Calculated properties

MACE-MPA-0 (machine-learned potential) gives tetragonal tantalum niobium vanadium nitride (Ta$_{2}$NbVN$_{4}$) [P4mm] (remark: not the ground state; without LO-TO splitting) a highest optical phonon frequency at Γ of 594 cm^-1.
MACE-MPA-0 (machine-learned potential) predicts that monoclinic AgGaSeTe [Cc] (remark: without LO-TO splitting) has a highest optical phonon frequency at Γ of 207 cm^-1.